Calculated properties

| Crystal | Space group | System | Functional | Remark | Result | lab value |
|---|---|---|---|---|---|---|
| AlCoP2S6 | - | sheet | DFT (PBEsol) | - | largest spin moment on one atom 1.615 μB | - |
| HfZr2WCl12 | R-3m | - | DFT-LDA | doubtful | density of states within about 0.4 eV of the Fermi level 0.430 states/eV per atom | - |
| NaScZn₄P₄ | P2/m, no. 10 | - | PW91 | doubtful: it includes the strain energy of another functional's geometry | formation energy -0.54 eV per atom | - |
| HfRuSe₄ | P4/mmm, no. 123 | - | DFT (PBE) | - | density of states within about 0.2 eV of the Fermi level 0.347 states/eV per atom | - |
| Ge₅Si | Imm2, no. 44 | +1.5% biaxial strain parallel to (001) | GFN1-xTB (tight binding) | - | volume 24.3 Å³ per atom | - |
| Al₂Mn | Fm3̄m, no. 225 | - | DFT (PBEsol) | - | elastic constant C12 65.60 GPa; elastic constant C44 33.77 GPa; largest spin moment on one atom 2.647 μB; Poisson's ratio (Hill average) 0.337; longitudinal speed of sound in a polycrystal 5.829 km/s; transverse speed of sound in a polycrystal 2.888 km/s | - |
| Ni2Zn2OF6 | Fd-3m | - | PBE+U | - | largest spin moment on one atom 1.830 μB | - |
| GeSi₃ | Pmma, no. 51 | - | WC | - | volume 21.1 Å³ per atom | - |
| Cd₃HgSe₄ | Pm, no. 6 | - | HSE06@PBE | - | theoretical band gap 1.01 eV | - |
| Ga₃AlP₂Sb₂ | Amm2, no. 38 | - | DFT (PBE) | - | volume 25.2 Å³ per atom | - |
| cadmium telluride | - | - | DFT-LDA | - | mean electron effective mass 0.04 electron masses | electron mass 0.1 m_e (298 K) |
| CoAgCu₂ | P2/m, no. 10 | - | DFT (PBE) | - | mean distance from the Co site to its 12 nearest neighbours 2.658 Å | - |
| Si₂CGe | Pm, no. 6 | under 4.5 GPa pressure | SCAN | - | theoretical band gap 0.00 eV | - |
| HfTiV2Si4 | Pm | +4.5% shear strain between [100] and [010] | DFT (PBEsol) | - | mean distance to the nearest neighbour 2.431 Å; shortest distance from Ti to its first shell of neighbours 2.548 Å; longest distance from Ti to its first shell of neighbours 2.801 Å | - |
| ScGaAl₂N₄ | Pm, no. 6 | - | DFT (PBE) | doubtful: it includes the strain energy of another functional's geometry | formation energy -1.31 eV per atom | - |
| Au₂CuIn₃Sn₆ | P3m1, no. 156 | - | DFT (PBEsol) | - | lattice constant a 4.367 Å; lattice constant c 17.74 Å; density 8.581 g/cm³; mean distance to the nearest neighbour 2.821 Å; shortest distance from In to its first shell of neighbours 2.703 Å; longest distance from In to its first shell of neighbours 3.341 Å | - |